First-principles data

Compound, Case, Functional, Remark, Total-energy difference E − E(polar) [meV per 4-atom cell]
monolayer SnSe (SnS type), "at -4% biaxial strain, in a form that is relaxed from a start with the two planes slid opposite ways, and the metals close together between the chalcogens, on the polar form's lattice", r²SCAN+rVV10, not checked against measurements, 248.49